tetragonal Fe₃Hf₄Rh (P4/mmm) by vdW-DF-cx (remark: doubtful) -> spin polarization ratio near the Fermi energy 49.38 %
orthorhombic AlCu₂Ga₅Gd₂ (Amm2) by DFT (r2SCAN) (remark: doubtful) -> spin polarization ratio near the Fermi energy -8.70 %
tetragonal Ni₂PdPt₂Ru (P4/mmm) by DFT (r2SCAN) (remark: doubtful: the cells may be in different spin or electronic states, so their differences needn't come from the stated change) -> spin polarization ratio near the Fermi energy -44.31 %
cubic CrGeMnV (F4̄3m), -1.2% [110] uniaxial strain by WC (remark: doubtful: differences from other cells or methods may come from unequal k-meshes, smearings or other settings) -> spin polarization ratio near the Fermi energy -60.20 %, max. atomic spin moment ms 1.214 μ_B, magnetocrystalline anisotropy per atom (positive favours an easy axis over an easy plane) -0.002 meV per atom, K_MCA (> 0 for an easy axis) -0.026 MJ/m³
rhombohedral CoMg₃O₆ (R3̄), using the Mg₃IrO₆ cell parameters by DFT (r2SCAN) -> spin polarization ratio near the Fermi energy -94.96 %, max. atomic spin moment ms 1.634 μ_B
tetragonal Co₂Ni₃ (I4/mmm), using the Rh₂Ni₃ cell parameters by DFT-PBEsol (remark: doubtful) -> spin polarization ratio near the Fermi energy -77.49 %, max. atomic spin moment ms 1.787 μ_B
CaNiO2 (P4/mmm), at 12 GPa by r2SCAN-L (remark: doubtful) -> spin polarization ratio near the Fermi energy -41.25 %
orthorhombic Al₂Fe₃ (Fdd2), -2.4% biaxial strain parallel to (010) by DFT (r2SCAN) -> spin polarization ratio near the Fermi energy -38.50 %, max. atomic spin moment ms 2.411 μ_B
SrEu4Ag5 (P4/mmm) by WC -> spin polarization ratio near the Fermi energy 43.53 %, max. atomic spin moment ms 6.774 μ_B
cubic CoSn (Pm3̄m), using the CoAl cell parameters by DFT (r2SCAN) (remark: doubtful) -> spin polarization ratio near the Fermi energy -52.75 %, elastic modulus C11 412.5 GPa, max. atomic spin moment ms 0.313 μ_B
monoclinic BaO₈V₃ (C2/m), +2% biaxial strain parallel to (001) by BEEF-vdW -> spin polarization ratio near the Fermi energy 90.43 %, max. atomic spin moment ms 0.863 μ_B
hexagonal Co₃In₃Pd₂ (P6̄2m), using the Pd₂Au₃In₃ cell parameters by rev-vdW-DF2 -> spin polarization ratio near the Fermi energy -67.02 %, max. atomic spin moment ms 1.684 μ_B
L21 AlCo₂Mn, +1.6% biaxial strain parallel to (110) by DFT-PBEsol (remark: doubtful) -> spin polarization ratio near the Fermi energy 79.41 %
hexagonal Nb₃O₆V (P6₃22) by DFT (r2SCAN) -> spin polarization ratio near the Fermi energy 88.51 %, max. atomic spin moment ms 1.996 μ_B
tetragonal Al₃Ce₂Pt₄Zn (P4̄m2) by DFT-PBEsol -> spin polarization ratio near the Fermi energy 37.60 %, max. atomic spin moment ms 0.455 μ_B
tetragonal Bi₂PdPtTm₂ (P4̄m2) by hybrid DFT (HSE06) -> spin polarization ratio near the Fermi energy -83.87 %, max. atomic spin moment ms 1.974 μ_B
La2CrCu3P4 (P-4m2) by DFT-PBEsol -> spin polarization ratio near the Fermi energy -5.44 %, max. atomic spin moment ms 2.870 μ_B
monoclinic Co₇Nb₂ (C2/m), at 15 gigapascals by DFT-PBEsol (remark: doubtful) -> spin polarization ratio near the Fermi energy -29.78 %
MnFe6Ge (P-6m2), +1.2% uniaxial strain along [11-20] by hybrid DFT (HSE06) -> spin polarization ratio near the Fermi energy -32.55 %, max. atomic spin moment ms 3.777 μ_B
BaFe2Si (P63/mmc) by DFT-PBEsol -> spin polarization ratio near the Fermi energy 44.50 %, polycrystalline shear modulus in the Voigt-Reuss-Hill approximation 33.82 GPa, E_VRH 90.06 GPa, elastic modulus C11 221.5 GPa, elastic modulus C12 105.5 GPa, elastic modulus C13 19.79 GPa
trigonal Co₆RhRu₃ (P3m1), +3% [11̄00] uniaxial strain by DFT (r2SCAN) -> spin polarization ratio near the Fermi energy -18.27 %, max. atomic spin moment ms 2.037 μ_B
tetragonal Bi₂FeO₆Sc (P4/mmm) by OFR2 -> spin polarization ratio near the Fermi energy -81.11 %
tetragonal Al₃Fe₂ (I4/mmm) by r2SCAN+rVV10 -> spin polarization ratio near the Fermi energy -19.73 %, max. atomic spin moment ms 0.066 μ_B
tetragonal uranium diantimonide (USb₂) (P4/nmm) by OFR2 (remark: not the ground state; doubtful: differences from other cells or methods may come from unequal k-meshes, smearings or other settings) -> spin polarization ratio near the Fermi energy 78.69 %
orthorhombic Br₁₀Cl₂Cs₃Ir₂Rb (Pmm2), at 8 gigapascals by DFT (r2SCAN) (remark: doubtful: the average over energy may be far from the value at the Fermi level itself, and can even change the other way) -> spin polarization ratio near the Fermi energy -39.83 %
rhombohedral AgBr₆CuIr (R3), -1.2% biaxial strain parallel to (0001) by DFT (LDA) (remark: doubtful: the smearing may have much effect on the result) -> spin polarization ratio near the Fermi energy -19.89 %, max. atomic spin moment ms 0.207 μ_B
trigonal Cu₅NiRh₄ (P3m1), +1% equibiaxial strain in (0001), other strain components zero by DFT-PBEsol -> spin polarization ratio near the Fermi energy -13.50 %, max. atomic spin moment ms 0.647 μ_B, strain energy Es 4.007 meV per atom, mean in-plane normal stress in the tension-positive convention 4.923 GPa
tetragonal Al₄Co₅Si (P4/mmm) by DFT-PBEsol (remark: doubtful) -> spin polarization ratio near the Fermi energy 25.65 %
V2Sn3S6Se4 (P3m1), +3% uniaxial strain along [11-20] by DFT (LDA) -> spin polarization ratio near the Fermi energy 68.65 %, max. atomic spin moment ms 1.260 μ_B
cubic LaN₄Sm₃ (Pm3̄m) by DFT (r2SCAN) -> spin polarization ratio near the Fermi energy 99.87 %, max. atomic spin moment ms 5.067 μ_B
Co2Sn3 (P-4c2), +1% biaxial strain in the (001) plane by DFT-PBEsol (remark: doubtful) -> spin polarization ratio near the Fermi energy -12.04 %, max. atomic spin moment ms 0.553 μ_B, strain energy Es 2.154 meV per atom
tetragonal Fe₂O₃Pr₂Se₂ (I4/mmm), -1.5% biaxial strain parallel to (001) by DFT-PBEsol -> spin polarization ratio near the Fermi energy 69.26 %, max. atomic spin moment ms 2.592 μ_B, strain energy Es 3.018 meV per atom, mean in-plane normal stress in the tension-positive convention -2.401 GPa